Cu self-diffusion along the Σ5 (210)[001] symmetrical tilt grain boundary in face-centred cubic Cu by DFT (PBEsol) (remark: the same calculation in r2SCAN missed its lab check) => formation energy of the Cu vacancy 0.45 eV, formation energy of the Cu self-interstitial 0.31 eV
Cu self-diffusion along the coincidence interface of Cu(111) with N-terminated TiN(111), 4:3 coincidence cell, rotation angle 30°, TiN strained by -2.4% and -2.4% by RPBE (remark: the same calculation in r2SCAN missed its lab check; an idealized interface; may depend on the cell's width) => formation energy of the Cu vacancy 0.18 eV, formation energy of the Cu self-interstitial 1.92 eV
Cu self-diffusion along the coincidence interface of Cu(111) with O-terminated α-quartz SiO2(0001), 4:1 coincidence cell, rotation angle 0°, SiO2 strained by 2.8% and 2.8% by DFT (PBEsol) (remark: the same calculation in r2SCAN missed its lab check; an idealized interface) => formation energy of the Cu vacancy 0.08 eV, formation energy of the Cu self-interstitial 0.57 eV